{"compound": "Tl2Ag2ThSe4", "space_group": "C2/m", "method": "derived from our DFT code (r²SCAN) and from the RPA on the volume (on r²SCAN's orbitals)", "RPA contraction [%]": 2.9}
{"compound": "K5AgI4", "space_group": "I4/m", "method": "derived from our DFT code (r²SCAN) and from the RPA on the volume (on r²SCAN's orbitals)", "RPA contraction [%]": 3.1}
{"compound": "SrAg₄Sb₂", "space_group": "R3̄m, rhombohedral", "method": "derived from VASP (r²SCAN) and from the RPA on the volume (on r²SCAN's orbitals)", "RPA contraction [%]": 3.2}
{"compound": "Ca2InSbN4", "space_group": "Pmn21", "method": "derived from our DFT code (r²SCAN) and from the RPA on the volume (on r²SCAN's orbitals)", "RPA contraction [%]": 0.0}
{"compound": "cervantite (antimony tetroxide)", "method": "derived from our DFT code (r²SCAN) and from the RPA on the volume (on r²SCAN's orbitals)", "RPA contraction [%]": 1.2}
{"compound": "Ti₂Ag", "space_group": "I4/mmm, tetragonal", "method": "derived from VASP (r²SCAN) and from the RPA on the volume (on r²SCAN's orbitals)", "RPA contraction [%]": -0.6}
{"compound": "SrAg₆Ge₂", "space_group": "P4/mmm, tetragonal", "method": "derived from our DFT code (r²SCAN) and from the RPA on the volume (on r²SCAN's orbitals)", "RPA contraction [%]": 1.6}
{"compound": "Ag₃BiTe₃", "space_group": "R3̄, rhombohedral", "method": "derived from our DFT code (r²SCAN) and from the RPA on the volume (on r²SCAN's orbitals)", "RPA contraction [%]": 3.3}